First-principles data

When CaZnSeTe in R3m, #160 is calculated with PBEsol, the lattice constant a is 4.102 Å, the lattice constant c is 20.13 Å, the density is 5.299 g/cm³ and the mean distance to the nearest neighbour is 2.811 Å. We ran PBE on RuFeNiAl in F-43m, #216 (uniaxially strained by +0.8% along [111]) and found that its lattice constant a is 5.889 Å, its density is 7.889 g/cm³, its mean distance to the nearest neighbour is 2.544 Å, its shortest distance from Al to its first shell of neighbours is 2.543 Å, its longest distance from Al to its first shell of neighbours is 2.571 Å and its mean transverse strain is -0.188 %. When InGa3Al2N6 in P-4m2, #115 (under biaxial strain of -1.5% in the (110) plane) is calculated with PBE, the lattice constant a is 3.238 Å, the lattice constant c is 13.56 Å, the density is 5.399 g/cm³, the mean distance to the nearest neighbour is 1.951 Å, the shortest distance from In to its first shell of neighbours is 2.134 Å and the longest distance from In to its first shell of neighbours is 2.134 Å. When PtAg in P-6m2 (+0.75% uniaxial strain along [0001]) is calculated with PBEsol, the lattice constant a is 2.752 Å, the lattice constant c is 4.790 Å, the density is 16.01 g/cm³, the mean distance to the nearest neighbour is 2.752 Å, the shortest distance from Pt to its first shell of neighbours is 2.752 Å and the longest distance from Pt to its first shell of neighbours is 2.874 Å.